crystal, symmetry, system, functional, remark, result
ordered InTe₀.₅Se₀.₅, "R3m, no. 160", -, PET-OMAD-S+D3(BJ) (machine-learned potential), without LO-TO splitting, top zone-centre optical mode 214 cm⁻¹
Ti₃MoCN, "Imm2, no. 44", -1.5% uniaxial strain along [010], DFT (PBE), -, mean atomic volume 12.9 A^3/atom
Al2Ru, P-3m1, on the lattice of Al2Cu, DFT (PBEsol), -, mean nearest-neighbour distance 2.525 Å; ⟨d⟩ from the Ru site to its 12 NNs 2.683 Å
ordered Ge₀.₅Si₀.₅C, "P6̄m2, no. 187", at 2 GPa, GFN1-xTB (tight binding), doubtful: it relaxed to a cell whose proportions differ from the given one's by over 8%, mean atomic volume 16.2 A^3/atom
GaB5N6, P-62m, -, GFN1-xTB (tight binding), doubtful: it relaxed to a cell whose proportions differ from the given one's by over 8%, lowest zone-centre optic mode frequency (negative when imaginary) -131.3 cm⁻¹
ordered Ga₀.₇₅Al₀.₂₅P₀.₅As₀.₅, "Pm, no. 6", +0.8% biaxial strain in the (001) plane, DFT (PBE), -, mean atomic volume 22.5 A^3/atom
YAlO3, Imma, -, DFT (PBE), -, directionally averaged hole effective mass (harmonic mean) 1.013 m0
Hf3Ti2N5, R-3m, -, DFT (PBEsol), -, E_f -1.95 eV/atom